Calculated properties

Q: What does OFR2 give for Bi2Sb2SeTe5 (Imm2) (remark: doubtful: it includes the strain energy of another functional's geometry)?
A: The alloy formation enthalpy from the Imm2 parent compounds Sb4SeTe5 and Bi4SeTe5 is -0.390 meV atom⁻¹.

Task: estimate the SevenNet-0 (machine-learned potential) result for Bi3SbSeTe5 (Imm2) (remark: doubtful: the cell and its end members may not have kept one structure).
Answer: alloy formation enthalpy from the Imm2 parent compounds Sb4SeTe5 and Bi4SeTe5 2.104 meV atom⁻¹